{"compound": "clean wz-ZnO(101̄0) surface", "system": "surface Zn atom (bonded to 3 O, and to C of the adsorbate; 0.3 Å above the adsorbate-free surface's top heavy atom) beside the adsorbed product of the step AlMe2(OiPr) → AlMe(OiPr)* + Me*, adsorption density 0.75 nm⁻²", "method": "r²SCAN ΔSCF on r²SCAN+rVV10 geometries", "remark": "its lab check passed, but had no case like this; the product may have lower forms", "Zn 2p3/2 core-level shift with respect to the substrate line [eV]": -0.08, "initial-state Zn 2p3/2 chemical shift referenced to the substrate signal [eV]": 0.11, "Zn 2p3/2 XPS shift due to final-state effects, measured from the substrate's own peak [eV]": -0.19}